Simulation summary

We ran TASK on Ni₃Ge₂(0001) [No. 166] (12.2 Å film) and found that its calculated band gap is 0.00 eV.
When KRhF₆(112̄0) [No. 148] (3.7 Å film) is calculated with HSE06 hybrid DFT, the calculated band gap is 2.16 eV.
We ran mBEEF on SrCa₂N₂(112̄0) [No. 164] (7.9 Å film) and found that its electron affinity is 2.08 eV.
When Zn_Ag in AgAlTe₂ [No. 122] (1 in 8) is calculated with r2SCAN meta-GGA, the lattice parameter a is 6.397 Å, the unit-cell parameter c is 12.03 Å, the mean distance between the dopant and its 4 nearest neighbours is 2.713 Å and the lattice volume change on a per-atom basis is 0.132 %.
When Cl_O in tetragonal spinel CuRh₂O₄ (1 in 16) is calculated with DFT-LDA, the density of states N(E) averaged over approximately EF ± 0.4 eV is 0.812 states/eV per atom, the total spin moment ms of the cell is 0.001 μB and the largest atomic spin magnetic moment is 0.001 μB.
When K₂MgSnTe₄(100) [No. 121] (12.8 Å film) is calculated with DFT (PBEsol), the E_surf is 0.21 J/m².
We ran PET-OMat-S (machine-learned potential) on Al_Zn (site 1 of 3) in ordered Cd₀.₅Zn₀.₅Te [No. 1] (1 in 6) and found that its substitution energy is 0.55 eV.
We ran PET-OMat-S (machine-learned potential) on v_Ga (q = 0) in LaScGa₂ [No. 225] (32-atom cell, from the pure elements) and found that its ΔEf is 1.35 eV.
We ran r2SCAN+D3(BJ) on a neutral Te vacancy in LaCuOTe [P4/nmm] (32-atom cell, from the pure elements) and found that its ΔEf is 2.75 eV.
We ran r2SCAN meta-GGA on Sr₂CuFeO₃S(100) [No. 129] (9.6 Å film) and found that its work function Φ is 3.27 eV.
We ran r2SCAN+D4 on CuAgAl₂O₄ [No. 10] and found that its cell volume per atom is 10.4 A^3/atom.
We ran HISS on an isolated sheet of Sn₂ZnO₃ [No. 59] (1 layer) and found that its ionization potential is 6.14 eV.
We ran PET-MAD-S 1.6 (machine-learned potential) on Pt substituting for Au in Au2ZnAt4 [P-42m] (1 in 8) and found that its substitution energy is 0.82 eV.
We ran r2SCAN meta-GGA on FeCo₂Ni₄ [No. 160] and found that its density of states N(E) averaged over approximately EF ± 0.4 eV is 0.940 states/eV per atom, its spin polarization near the Fermi level is -71.04 % and its largest atomic spin magnetic moment is 2.880 μB.
We ran DFT (PBEsol) on Mg₄AuZn₃(101̄0) [No. 166] (4.0 Å film) and found that its work function Φ is 3.60 eV.
We ran HSE06 hybrid DFT on Ba₄Mg₃Ag(110) [No. 123] (14.8 Å film) and found that its density of states N(E) averaged over approximately EF ± 0.2 eV is 0.810 states/eV per atom.
We ran HSE06 hybrid DFT on In₂Ga₈P₅Sb₅ [No. 8] and found that its calculated electronic gap between occupied and empty levels is 0.197 eV.
When NiTeS2 [R-3m] is calculated with r2SCAN-L, the density of states N(E) averaged over approximately EF ± 0.2 eV is 0.760 states/eV per atom and the mean Fermi velocity ⟨vF⟩ is 4.739 10⁵ m/s.
When Y₂SnN [No. 166] is calculated with DFT (PBEsol), the cell volume per atom is 20.2 A^3/atom.
We ran vdW-DF3-opt2 on Zn₄CdIn₃Ga₄ [No. 107] and found that its density of states N(E) averaged over approximately EF ± 0.4 eV is 0.419 states/eV per atom.
When ordered Ge₀.₂₅Si₀.₇₅(110) [No. 122] (15.5 Å film, hydrogen-capped) is calculated with HSE06 hybrid DFT, the calculated Eg (direct) is 1.436 eV.
We ran HSE06 hybrid DFT on v_Sc (q = 0) in ScSnO₂ [No. 166] (28-atom cell, from the pure elements) (remark: doubtful: it includes the strain energy of another functional's geometry) and found that its ΔEf is 9.00 eV.
We ran HSE06 hybrid DFT on Si substituting for Al (site 6 of 6) in PtNiCu2Al6 [P3m1] (1 in 24) and found that its density of states N(E) averaged over approximately EF ± 0.4 eV is 0.155 states/eV per atom.
We ran r2SCAN meta-GGA on Y₂Sc₄InN₇ [No. 44] and found that its lattice parameter a is 3.273 Å, its cell parameter along the b axis is 4.668 Å and its unit-cell parameter c is 22.93 Å.
We ran rVV10 on v_Ge (q = 0) (site 2 of 5) in Sn₃Ge₅Se₅Te₃ [No. 6] (32-atom cell) (remark: doubtful: the cells may differ in a second way, such as a distortion that only some of them made, so their differences needn't come from the stated change) and found that its average outward displacement of the defect's nearest neighbors is 0.486 Å.
We ran HSE06 hybrid DFT on Sc₂CuGa₂(100) [No. 127] (6.4 Å film) and found that its calculated band gap is 0.00 eV.
When S substituting for O in Li6CoO4 [P42/nmc] (1 in 16) is calculated with AM05+U, the total spin moment ms of the cell is 12 μB and the largest atomic spin magnetic moment is 2.615 μB.
When S_Br in H₆AlO₄Br [No. 15] (1 in 4) is calculated with DFT (PBEsol), the substitution energy is 2.99 eV.
When CsLiPbSe₂ [No. 12] is calculated with PET-OMAD-S+D3(BJ) (machine-learned potential), the cell volume per atom is 31.0 A^3/atom.
When Ti₂TaMoCo₁₂ [No. 42] is calculated with optPBE-vdW, the density of states N(E) averaged over approximately EF ± 0.4 eV is 1.181 states/eV per atom, the spin polarization near the Fermi level is -39.95 % and the largest atomic spin magnetic moment is 1.147 μB.
We ran DFT (PBEsol) on LaPd₂GeSb [No. 129] and found that its B0 is 116 GPa.
We ran SOGGA on LiLuSeS [P1] (remark: doubtful) and found that its conduction-band effective mass is 0.37 mₑ.